Simulation summary

compound	symmetry	system	theory	remark	result
α-Si3N4	-	S_N (site 4 of 4), sublattice concentration 1/16	MS2	-	net spin moment of the cell 0.908 μB; largest spin moment on one atom 0.063 μB
indium gallium sulfide (InGaS3)	R3c	neutral V_Ga, 30-atom supercell	LDA	doubtful	net spin moment of the cell 0.016 μB; largest spin moment on one atom 0.003 μB
ordered In0.5Ga0.5S	P-6m2	neutral H_i, 32-atom supercell	PBE+D3(BJ)	doubtful	net spin moment of the cell 0.333 μB; largest spin moment on one atom 0.047 μB
scandium bismuth iron oxide (ScBi2FeO6)	R3	neutral V_O (site 1 of 2), 30-atom supercell	r²SCAN	not the ground state; doubtful: the moment doesn't fit the electron count, so bands are partly filled on this k-mesh	net spin moment of the cell 13.5 μB; largest spin moment on one atom 3.760 μB
aluminum indium gallium phosphide (Al2In2GaP5)	Pm	neutral Al_P (site 6 of 10), 40-atom supercell	r²SCAN	doubtful: the moment doesn't fit the electron count, so bands are partly filled on this k-mesh	net spin moment of the cell 0.532 μB; largest spin moment on one atom 0.058 μB
InGaPAs	Cm	Hf substituting for In (next to 3 As and 1 P), 12.5% Hf	GGA-PBE	doubtful: the moment doesn't fit the electron count, so bands are partly filled on this k-mesh	net spin moment of the cell 0.780 μB; largest spin moment on one atom 0.288 μB
2H-WSSe	-	Re_W, sublattice concentration 1/8	LDA	doubtful	net spin moment of the cell 0.000 μB; largest spin moment on one atom 0.000 μB
indium scandium cadmium oxide (InScCdO4)	R3m	Cl_O (next to 3 Sc), sublattice concentration 1/16	LAK	-	net spin moment of the cell 0.906 μB; largest spin moment on one atom 0.165 μB
ordered Sn0.75Si0.25C	P-43m	P_Sn, sublattice concentration 1/12	GGA-PBE	doubtful: the moment doesn't fit the electron count, so bands are partly filled on this k-mesh	net spin moment of the cell 0.629 μB; largest spin moment on one atom 0.013 μB
scandium indium gallium oxide (Sc2InGaO6)	Cm	N_O (next to 1 Ga), sublattice concentration 1/18	GGA-PBE	-	net spin moment of the cell 1 μB; largest spin moment on one atom 0.582 μB
Ta2VO6	P42/mnm	neutral V-on-Ta antisite, 36-atom cell	GGA-PBE	-	net spin moment of the cell 12 μB; largest spin moment on one atom 2.143 μB
manganite (HMnO2)	-	N_O (3-fold site), sublattice concentration 1/16	GGA-PBEsol	-	net spin moment of the cell 1 μB; largest spin moment on one atom 3.035 μB
CrMoCN	Pmm2	neutral Mo_Cr, 32-atom supercell	GGA-PBE	doubtful	net spin moment of the cell 0.948 μB
tantalum oxide (Ta2O5)	Cmmm	Ti_Ta, sublattice concentration 1/8	GGA-PBE	doubtful: the moment doesn't fit the electron count, so bands are partly filled on this k-mesh	net spin moment of the cell 0.508 μB; largest spin moment on one atom 0.061 μB
SnSSe	P3m1	P_S (site 2 of 3), sublattice concentration 1/12	PBE+D3(BJ)	-	net spin moment of the cell 0.999 μB; largest spin moment on one atom 0.201 μB
nickel bismuth titanium sulfide (NiBi2TiS6)	R3	Ge_Bi (site 2 of 2), sublattice concentration 1/8	GGA-PBE	not the ground state; doubtful: the moment doesn't fit the electron count, so bands are partly filled on this k-mesh	net spin moment of the cell 7.109 μB; largest spin moment on one atom 1.096 μB
yttrium scandium tantalum oxide (YScTa2O8)	P2	Zr_Sc, sublattice concentration 1/4	GGA-PBE	-	net spin moment of the cell 0.999 μB; largest spin moment on one atom 0.098 μB
hafnium titanium tin sulfide (HfTiSn2S8)	P3m1	Ga_Sn (site 1 of 2), sublattice concentration 1/6	LDA	doubtful	net spin moment of the cell 0.000 μB; largest spin moment on one atom 0.000 μB
In2Ga3P2As3	Cm	neutral Ga vacancy (next to 2 As and 2 P), 30-atom cell	GGA-PBE	doubtful	net spin moment of the cell 0.211 μB; largest spin moment on one atom 0.046 μB
barium calcium zinc nitride (BaCa3Zn2N4)	Amm2	C_N (site 2 of 4), sublattice concentration 1/12	LDA	doubtful: the moment doesn't fit the electron count, so bands are partly filled on this k-mesh	net spin moment of the cell 0.505 μB; largest spin moment on one atom 0.093 μB
lithium niobium bismuth oxide (Li2NbBiO6)	R3	neutral Bi_i, 40-atom supercell	r²SCAN	-	net spin moment of the cell 1 μB; largest spin moment on one atom 0.189 μB
Si2GeN4	P21/m	O substituting for N (site 2 of 4), 1 in 16	RPBE	-	net spin moment of the cell 1 μB; largest spin moment on one atom 0.409 μB
copper zinc hafnium sulfide (Cu2ZnHfS4)	I-4	Co_Cu (site 1 of 2), sublattice concentration 1/8	PBEsol+U	-	net spin moment of the cell 2 μB; largest spin moment on one atom 1.971 μB
3R-LaCuO2	-	Zn_Cu, 25% Zn-doped	PW91	doubtful: a missing or small moment may come from starting with too little spin, or none	net spin moment of the cell 0.000 μB; largest spin moment on one atom 0.000 μB
Na2Sb4O11	R-3c	neutral Na vacancy, 34-atom cell	GGA-PBEsol	-	net spin moment of the cell 0.938 μB; largest spin moment on one atom 0.101 μB
Cd2GeSiO6	R3	Bi_Si, sublattice concentration 1/4	r²SCAN+D3(BJ)	-	net spin moment of the cell 0.926 μB; largest spin moment on one atom 0.137 μB
BaSrZrTiO6	F-43m	neutral O_i, 30-atom supercell	vdW-DF	-	net spin moment of the cell 2 μB; largest spin moment on one atom 1.112 μB
ordered Mg0.5Zn0.5Se	R3m	neutral V_Zn, 28-atom supercell	GGA-PBE	doubtful: the moment doesn't fit the electron count, so bands are partly filled on this k-mesh	net spin moment of the cell 1.804 μB; largest spin moment on one atom 0.135 μB
strontium calcium fluoride (Sr2CaF6)	P-3m1	neutral Cu_i, 36-atom supercell	PW91	-	net spin moment of the cell 1 μB; largest spin moment on one atom 0.396 μB
cesium aluminum bromide (CsAlBr4)	Pnma	neutral Br_i, 24-atom supercell	GGA-PBE	-	net spin moment of the cell 1 μB; largest spin moment on one atom 0.390 μB
Rb2GeSe3	C2/m	I_Se (site 1 of 3), 16.7% I-doped	r²SCAN	doubtful	net spin moment of the cell 1 μB
tungsten sulfide (WS2)	-	As_S in a sheet, 12.5% As-doped	RPBE	doubtful	net spin moment of the cell 0.010 μB; largest spin moment on one atom 0.002 μB